DFT results

When a Ca-for-In substitution (Ca_In) in c-indium oxide (charge +1, spin 1, on the In site with 6 O at a mean 2.18 Å, about Ci symmetry) is calculated with r²SCAN on HSE06 geometries (remark: a lower, rearranged state exists), the N↑ − N↓ summed over all Ca atoms is -0.01 electrons, the N↑ − N↓ summed over all In atoms is -0.06 electrons and the N↑ − N↓ summed over all O atoms is 2.06 electrons.